Computed values

When the (11-20) surface plane of CoNi intermetallic (P-6m2, #187) (6.1 Å film) is calculated with PET-OMat-S (machine-learned potential), the surface energy is 2.51 J/m2.

We ran PBE on the (10-10) surface plane of platinum diantimonide (P-3m1, #164) (13.8 Å film) and found that its surface energy is 0.59 J/m2.

We ran LAK on the (0001) surface plane of low quartz (silicon(IV) oxide) (5.5 Å film) (remark: doubtful: it includes the strain energy of another functional's geometry) and found that its surface energy is 2.49 J/m2. When SiO2 (quartz, P3121) is measured, the mean surface energy is 0.78 J/m² (powder).

We ran PET-MAD-S 1.6 (machine-learned potential) on the (100) surface plane of titanium nickel germanide (TiNiGe) (Pnma, #62) (9.2 Å film) and found that its surface energy is 2.40 J/m2.

We ran PBE on the (10-10) surface plane of gold copper antimonide (AuCuSb2) (P-3m1, #164) (15.1 Å film) and found that its surface energy is 0.35 J/m2.

When the (11-20) surface plane of In2Bi intermetallic (P-6m2, #187) (5.4 Å film) is calculated with PET-MAD-S 1.6 (machine-learned potential), the surface energy is 0.26 J/m2.

We ran rev-vdW-DF2 on the (001) surface plane of rocksalt zirconium(III) nitride (9.1 Å film) (remark: doubtful: it includes the strain energy of another functional's geometry) and found that its surface energy is 1.76 J/m2.

When the (111) surface plane of caesium hexachlorogermanate (Fm-3m, #225) (17.1 Å film) is calculated with LAK (remark: doubtful: it includes the strain energy of another functional's geometry), the surface energy is 0.10 J/m2.

When the (11-20) surface of BaSi2 (P6/mmm) (8.2 Å film) is calculated with PBE (remark: doubtful: it includes the strain energy of another functional's geometry), the surface energy is 0.29 J/m2.

We ran PET-OMat-S (machine-learned potential) on the (010) surface plane of ordered MnP0.5As0.5 (Pmc21, #26) (5.9 Å film) and found that its surface energy is 1.76 J/m2.

When the (010) surface plane of sodium yttrium scandium sulfide (NaY2ScS4) (C2/m, #12) (5.8 Å film) is calculated with PBE, the surface energy is 0.95 J/m2.

When the (11-20) surface plane of ordered MgS0.5Te0.5 (P3m1, #156) (6.4 Å film) is calculated with PET-MAD-S 1.6 (machine-learned potential), the surface energy is 0.41 J/m2.

When the (100) surface plane of monoclinic GaAlO3 (17.9 Å film) is calculated with LDA (remark: doubtful: it includes the strain energy of another functional's geometry), the surface energy is 0.76 J/m2.

We ran PBEsol on the (001) surface plane of arsenopyrite-type cobalt diantimonide (11.5 Å film) and found that its surface energy is 0.99 J/m2.

We ran LDA on the (0001) surface plane of dialuminum trisulfide (R-3c, #167) (8.2 Å film) (remark: doubtful: it includes the strain energy of another functional's geometry) and found that its surface energy is 0.26 J/m2.

When the (10-11) surface plane of magnesium metasilicate ilmenite (8.0 Å film) is calculated with rigid-ion Morse (force field), the surface energy is 1.70 J/m2.

We ran Stillinger-Weber (force field) on the (100) surface plane of Zn5S2Se2Te (I-4m2, #119) (8.1 Å film) and found that its surface energy is 0.94 J/m2.

When the (11-20) surface plane of tantalum tungsten carbide (TaWC) (P3m1, #156) (9.2 Å film) is calculated with PBEsol, the surface energy is 3.86 J/m2.

We ran PBEsol on the (100) surface of LaCuAl3 (I4mm) (4.3 Å film) and found that its surface energy is 1.43 J/m2.

When the (100) surface plane of HfTiGe2Si2 (C2, #5) (6.6 Å film) is calculated with PBE, the surface energy is 1.56 J/m2.

When the (11-20) surface plane of Si2CGe (R3m, #160) (8.4 Å film) is calculated with PBE (remark: doubtful: it includes the strain energy of another functional's geometry), the surface energy is 0.35 J/m2.

When the (11-20) surface plane of 2H-zinc monosulfide (5.8 Å film) is calculated with PBE+D3(BJ) (remark: doubtful: it includes the strain energy of another functional's geometry), the surface energy is 0.73 J/m2.

When the (101) surface plane of RhCo2Pt3 intermetallic (P4/mmm, #123) (7.9 Å film) is calculated with PBE, the surface energy is 2.02 J/m2.

When the (110) surface of VPtSi (F-43m) (6.2 Å film) is calculated with RPBE (remark: doubtful: it includes the strain energy of another functional's geometry), the surface energy is 1.65 J/m2.

We ran PET-MAD-S 1.6 (machine-learned potential) on the (100) surface of Ag2CuSn (Pmn21) (6.9 Å film) and found that its surface energy is 0.79 J/m2.

When the (110) surface plane of rocksalt zinc monoxide (Fm-3m, #225) (9.0 Å film) is calculated with PBEsol, the surface energy is 1.60 J/m2.

When the (110) surface of BTaO4 (I41/amd) (4.4 Å film) is calculated with PBEsol, the surface energy is 1.71 J/m2.

When the (001) surface plane of γ-TaNO (12.8 Å film) is calculated with PBE (remark: doubtful: it includes the strain energy of another functional's geometry), the surface energy is 1.11 J/m2.

We ran r2SCAN on the (001) surface plane of diiron silicide (I4/mmm, #139) (13.2 Å film) (remark: doubtful: it includes the strain energy of another functional's geometry) and found that its surface energy is 2.32 J/m2.

When the (110) surface plane of B2 rhodium aluminide (Pm-3m, #221) (12.7 Å film) is calculated with PBE, the surface energy is 1.74 J/m2.

When the (001) surface plane of zirconium digermanide (Cmcm, #63) (7.5 Å film) is calculated with PBE (remark: doubtful: it includes the strain energy of another functional's geometry), the surface energy is 1.16 J/m2.

We ran LDA+U on the (100) surface plane of titanium orthosilicate (Cmmm, #65) (9.4 Å film) (remark: doubtful: it includes the strain energy of another functional's geometry) and found that its surface energy is 1.36 J/m2.